Calculated properties

crystal & space group & system & functional & cell volume per atom [A^3/atom] \\
\hline
RuIn3 & P42/mnm, tetragonal & -2.4% uniaxial strain parallel to [100] & MACE-MPA-0 (machine-learned potential) & 23 \\
SrNi2Ge2 & I4/mmm, tetragonal & - & HSE06 & 18 \\